## YScTa2O8 in P2
PBEsol results
mean distance from Y to its 8 nearest neighbours: 2.429 Å
mean distance from Sc to its 8 nearest neighbours: 2.373 Å